First-principles data

Y5P4S (space group I4/mmm) was studied in r2SCAN+rVV10, where its ρ equals 4.46 g/cm3, its formation energy ΔEcp relative to the most competing phases equals 18 meV/atom, its E_coh per atom equals 5.91 eV/atom and its DOS(EF) equals 0.16 per eV per atom.
Within r2SCAN+rVV10, PdZrF6 (space group R-3) is found to have a ρ of 4.54 g/cm3, a formation energy ΔEcp relative to the most competing phases of 63 meV/atom and an E_coh per atom of 5.00 eV/atom.
Within r2SCAN meta-GGA, BeHgGe2P4 (space group I-4, No. 82) is found to have a ρ of 5.02 g/cm3, a formation energy ΔEcp relative to the most competing phases of 39 meV/atom and an E_coh per atom of 3.34 eV/atom.
Within r2SCAN meta-GGA, bcc cobalt metal is found to have a ρ of 8.94 g/cm3, a formation energy ΔEcp relative to the most competing phases of -9 meV/atom, an E_coh per atom of 4.71 eV/atom and a DOS(EF) of 0.91 per eV per atom. In the lab, Co (P63/mmc) shows a density of 8.83 g/cm³ (288 to 293 K) and a cohesive energy of 426 kJ/mol (enthalpy of atomization).
TaPd6In (space group P4/mmm, No. 123) was studied in r2SCAN meta-GGA, where its ρ equals 12.46 g/cm3, its formation energy ΔEcp relative to the most competing phases equals -20 meV/atom, its E_coh per atom equals 4.91 eV/atom and its DOS(EF) equals 0.12 per eV per atom.
AgIn2AsS2 (space group I-4m2) was studied in r2SCAN meta-GGA, where its ρ equals 5.09 g/cm3, its formation energy ΔEcp relative to the most competing phases equals 33 meV/atom and its E_coh per atom equals 3.22 eV/atom.
normal spinel manganese gallium oxide was studied in r2SCAN+U, where its ρ equals 5.68 g/cm3 and its formation energy ΔEcp relative to the most competing phases equals -48 meV/atom.
IrPTe (space group Pbca, No. 61) was studied in r2SCAN meta-GGA, where its ρ equals 10.25 g/cm3, its formation energy ΔEcp relative to the most competing phases equals 36 meV/atom and its E_coh per atom equals 4.81 eV/atom.